First-principles data

## C₂H₄⁺ → C₂H₃⁺ + H (gas phase), parent molecule: ethylene
ωB97M-V//ωB97X-D3(BJ) results
remark: not checked against measurements
E_diss at 0 K: 2.92 eV

## interstitial H near the interface of monoclinic ZrO2(001) on amorphous SiO2, 6.3 Å into the amorphous SiO2 from interface 1, bonded to 1 O at charge +1, bonded to 1 Si at charge -1, Fermi level at the VBM of monoclinic ZrO2, against H2 molecules
HISS results
remark: one site in one model; not checked against measurements
ΔEf, charge state +1: -2.90 eV
ΔEf, charge state 0: 2.30 eV

## an isolated pair of neutral Lu and Pt atoms, lowest electronic state found, classical scattering by the repulsive part of the potential, by centre-of-mass energy
scalar-relativistic LDA results
remark: not checked against measurements
MTCS at 100 eV: 5.07 Å²
MTCS at 300 eV: 3.48 Å²
MTCS at 1000 eV: 2.13 Å²
MTCS at 3000 eV: 1.27 Å²

## HBr on a Si(100)-(2×1) slab whose dimers each hold one NH₂ and one H, with all NH₂ on the same side of the row, coverage 0.85 per nm², reacted: split into Br (unbound) and H (on N), 1 Br-H bond opened
r2SCAN+rVV10 results
remark: not checked against measurements; other products may be lower
reactive adsorption energy relative to the gas-phase molecule (negative = exothermic): -1.07 eV

## alpha-Al₂O₃ (space group R3̄c, rhombohedral), oxygen-vacancy-assisted migration of oxygen-site sulfur, path: the lowest for long-range travel, charge +2
DFT (r2SCAN) results
remark: not checked against measurements
diffusion barrier: 2.34 eV

## amorphous In-Zn oxide (In:Zn = 1:3), O vacancy (charge +1; the missing O was bonded to 1 In and 3 Zn; nearest metals In at 1.9 Å, Zn at 2.0 Å, Zn at 2.1 Å, Zn at 2.3 Å and Zn at 3.4 Å)
hybrid DFT (HSE06) results
remark: not checked against measurements; a learned potential made the glass; it may ionize in a larger cell
Eq − ½(E_(q−1) + E_(q+1)) (> 0: charge state q never stable): 0.51 eV

## TiZrPb₂O₆ (space group R3m, rhombohedral), substitutional aluminum on the zirconium site (AlZr)
DD-RSH-CAM results
remark: this method missed its lab check
(2+/−) level relative to the valence band maximum: 0.85 eV
(2+/−) level's depth below the conduction band minimum: 3.54 eV

## gas-phase dissociation Cu(allyl)2⁻ (rearranged) → Cu(allyl)⁻ (rearranged) + allyl
ωB97M-V//ωB97X-D3(BJ) results
remark: not checked against measurements
E_diss at 0 K: 2.78 eV

## antiperovskite InLa₃N, r2SCAN-optimized geometry
HSE06 + Boltzmann transport with a constant mean free path results
remark: the same calculation in r2SCAN missed its lab check; without dispersion, so weakly bound layers or chains may lie too far apart
295 K Hall concentration (unsigned, from the mean Hall coefficient): 1.14 ×10²² cm⁻³
μH/λ at 295 K (mean free path λ in nm): 2.08 cm²/Vs

## Cu diffusion along the (21-31) twin boundary in hcp Ru
DFT (r2SCAN) results
remark: this method missed its lab check
segregation energy from the energetically most favorable site in bulk ruthenium (negative if exothermic): -0.70 eV

## amorphous Si₃N₄ bearing 4.3 NH₂ groups and 4.3 NH groups per square nanometer, I atom (in HfI3; bonded to Hf; one of 3 alike) of reacted HfI4 (split into HfI3 (on N) and I (on Si)), coverage 0.86 × 10¹⁴ cm⁻²
r2SCAN ΔSCF on r2SCAN+rVV10 geometries results
remark: its lab check passed, but had no case like this; one small patch, and a learned potential made the glass; the surface is metastable, as it has a lower form; other products may be lower
I 3d5/2 core-electron binding energy (CEBE) from the adsorbate-free substrate's vacuum level on a scale anchored to one measured line: 622.43 eV

## amorphous HfO2 with 6.7 OH per nm², (cyclopentadienyl)tris(dimethylamido)hafnium adsorbed on a full inhibitor layer of butyltrihydroxysilane (bound by Si(nBu)(OH)3 + OH* → SiC4H11O3* + H2O; 4.2 per nm²), less one molecule per cell,, 1.19 nm² cell, gas at 10 Pa
transition-state theory on optB88-vdW//r2SCAN+rVV10 results
remark: not checked against measurements; one patch of a glass that a learned potential made; the reference layer relaxed to a lower form; with estimated vibrations
log10 of the equilibrium fractional coverage by the intact molecule at 250 °C, ignoring reactions: -5.1

## the gas-phase dissociative electron attachment e⁻ + ReF4 → ReF3 + F⁻
B2GP-PLYP-D3(BJ)//ωB97X-D3(BJ) results
remark: not checked against measurements
minimum energy thermochemically required for the reaction at 0 K: 1.24 eV

## bare C54-TiSi2(001), surface Si atom (bonded to 3 Si and 4 Ti, and to C of the adsorbate; 0.1 Å above the adsorbate-free surface's top heavy atom; one of 2 alike) beside intact adsorbed C2H4, coverage 0.64 per nm²
r2SCAN ΔSCF on r2SCAN+rVV10 geometries results
remark: its lab check passed, but had no case like this; the thin slab distorts; the surface is metastable, as it has a lower form
Si 2p3/2 BE (vs. EF, one-point calibration to experiment): 99.30 eV
silicon 2p3/2 core-electron binding energy shift (ΔCEBE) from the same level in the substrate: 0.33 eV
Si 2p3/2 CLS in the initial-state approximation, relative to the substrate peak: 0.30 eV
Si 2p3/2 XPS shift due to final-state effects, measured from the substrate's own peak: 0.03 eV

## fragmentation of gas-phase InCl₂(AsH₃)⁺ to AsH₃⁺ and neutral InCl₂
ωB97M-V//ωB97X-D3(BJ) results
remark: not checked against measurements
E_diss at 0 K: 3.04 eV

## an α-In2Se3-type monolayer of In2S3, in a form with sixfold metals and the middle anion moved towards a lower metal, on its own relaxed lattice
DFT (r2SCAN) results
remark: not checked against measurements
total-energy difference E − E(polar): -4.36 meV per 5-atom cell

## SiO₂-capped Si₀.₇₅Ge₀.₂₅(001) pseudomorphically strained to silicon, O atom (bonded to 2 Si at 1.64 Å with an angle of 133°; 2.3 Å from the defect's centre; 0.4 Å into the amorphous SiO2 from the interface) at a regular Si-Si bond (charge 0; 1.4 Å into the Si0.75Ge0.25 from the interface) in a stack
HSE06 ΔSCF results
remark: atoms' shifts narrowly missed their lab check; one small model of the interface; the alloy is an ordered stand-in; atoms move off their sites
O 1s core-level shift relative to the same atom in the defect-free structure: 0.65 eV

## Ir(OH)⁺ + O + 2e⁻ channel in electron ionization of gaseous IrO(OH)
CCSD(T)//ωB97X-D3(BJ) results
remark: not checked against measurements; a large triples correction
minimum energy thermochemically required for the reaction at 0 K: 14.82 eV

## bare a-InGaZnO₄ surface, C atom (bonded to 3 H and C) of intact adsorbed EtOH, coverage 0.86 × 10¹⁴ cm⁻²
PBEsol ΔSCF on r2SCAN+rVV10 geometries results
remark: not checked against measurements; one small patch, and a learned potential made the glass
core-level C 1s binding-energy shift (relative to C bonded to 3 H and C in gaseous EtOH): -0.03 eV

## Mo₃B₂ (space group P4/mbm, tetragonal)
TASK results
remark: not checked against measurements
product of bulk resistivity and electron mean free path for current along a, with constant mean free path: 8.14 ×10⁻¹⁶ Ω m²
ρ₀λ product along c (constant mean free path approximation): 10.5 ×10⁻¹⁶ Ω m²
(ρ₀λ)_avg, average over transport directions, constant mean free path: 8.80 ×10⁻¹⁶ Ω m²

## a free-standing (100) film of 6 cation layers cut from polar orthorhombic (Pca21) Hf0.5Zr0.5O2, polar axis c, Hf and Zr in alternate planes, with 2 HCl taken up on each face per 26 Å² cell
one-shot HSE06 on r2SCAN+rVV10 orbitals and geometries results
remark: this method missed its lab check; sensitive to the arrangement of H; the k-mesh can miss a band edge
bulk-referenced ionization potential of the positively polarized surface: 9.44 eV
E_vac − E_VBM(bulk) at the negative polar surface: 9.68 eV

## ZnMe2 adsorbed on bare cubic TaN(100), distorted, molecular adsorbate, areal density 0.65 nm⁻²
rev-vdW-DF2 results
remark: the thin slab distorts; the surface is metastable, as it has a lower form
shortest bond from adsorbate Zn to surface N: 2.06 Å

## intermediate in the aqueous cleavage of the Ge-Si bond of Ge(SiH3)2F-SiH3 (a cluster model of SiGe) by water, 3 further explicit waters, in pure water, associative path; at this point: adduct
ωB97M-V/SMD//B3LYP-D4 results
remark: a structure keeps a stray imaginary mode
Wiberg index of the scissile Ge–Si bond to the leaving group: 0.97
IAO-derived charge of the germanium center: 0.34 e
IAO charge on the leaving Si: 0.45 e
Wiberg bond order of the new Ge–O bond: 0.17

## solid C8H18Si2 (SMILES C[Si](C)(C)C#C[Si](C)(C)C), molecular crystal in the P21/c structure, primitive cell of 2 formula units
rev-vdW-DF2 results
crystal density: 0.993 g/cm³
unique-axis lattice constant: 10.316 Å
lowest zone-centre optical phonon wavenumber: 44 cm^-1

## RuF₄ adsorbed on Ru/Si-terminated CsCl-type RuSi(110)
r2SCAN+rVV10//rev-vdW-DF2 results
remark: the same calculation in rev-vdW-DF2 missed its lab check on binding energies
harmonic ΔG_ads at 200 °C, 10 Pa: -1.96 eV
harmonic ΔG_ads at 300 °C, 10 Pa: -1.66 eV
harmonic ΔG_ads at 400 °C, 10 Pa: -1.36 eV

## the Σ61 (650)[001] symmetric tilt grain boundary in fcc Cu
RPBE results
remark: the same calculation in r2SCAN missed its lab check; a lower structure may exist; may depend on the cell's size
interfacial energy of the grain boundary: 0.416 J/m²

## the reaction SiH2I2* → SiH2I* + I* on Si-terminated PtSi(011) (axes b < a < c) precovered with 3.8 CH2CHCH2 per nm², 1.58 nm² cell
harmonic transition-state theory on r2SCAN+rVV10//rev-vdW-DF2 results
remark: the same calculation in rev-vdW-DF2 missed its lab check on clean surfaces' barriers; the barrier may be too high, as the path starts above the reactants' lowest state
decadic logarithm of the forward rate coefficient in s⁻¹ at 200 °C: 0.9
decadic logarithm of the forward rate coefficient in s⁻¹ at 300 °C: 2.9
decadic logarithm of the forward rate coefficient in s⁻¹ at 400 °C: 4.4
300 °C reverse rate constant per site at unit coverages, log10(k/s⁻¹): -3.7
log10(reaction probability per collision from the gas) at 300 °C, site blocking by the layer ignored: -9.2

## gaseous GeHI⁻, doublet, anion of: iodogermylene
ωB97X-D3(BJ) results
harmonic vibrational frequency of mode 1 of 3 (ascending order): 186 cm^-1
harmonic vibrational frequency of mode 2 of 3 (ascending order): 620 cm^-1
harmonic vibrational frequency of mode 3 of 3 (ascending order): 1825 cm^-1

## an isolated pair of neutral O and Rb atoms, lowest electronic state found, relative to the separate atoms
scalar-relativistic PBE0 results
remark: not checked against measurements
V(r = 0.45 Å): 847.9 eV
V(r = 0.5 Å): 630.3 eV
V(r = 0.6 Å): 368.0 eV
V(r = 0.7 Å): 218.8 eV
V(r = 0.8 Å): 128.2 eV
V(r = 0.9 Å): 74.62 eV

## second transition state in the aqueous cleavage of the Ge-Ge bond of GeH2(GeH3)-GeH3 (a cluster model of germanium) by water (helped by NH3), 3 further explicit waters, etchant at 1 mol/L, direct path with no adduct; at this point: H transfer
B3LYP-D4/C-PCM results
r(Ge–Ge_leaving): 4.177 Å
imaginary-mode frequency νi (magnitude): 1331 cm^-1

## GaN (P63mc) with Sn on 2.08% of the Ga sites (9.2×10²⁰ cm⁻³), periodic array of neutral dopants, at the undoped r2SCAN lattice, no spin-orbit coupling
DFT (r2SCAN) results
remark: not checked against measurements
number of conduction-band electrons per donor: 1

## NO* on Si-terminated CoSi₂(111)
detailed balance with unit sticking on optB88-vdW//rev-vdW-DF2 results
remark: the same calculation in rev-vdW-DF2 missed its lab check on binding energies
desorption rate constant at 200 °C, log10(k/s⁻¹): -0.8
desorption rate constant at 300 °C, log10(k/s⁻¹): 2.3
desorption rate constant at 400 °C, log10(k/s⁻¹): 4.4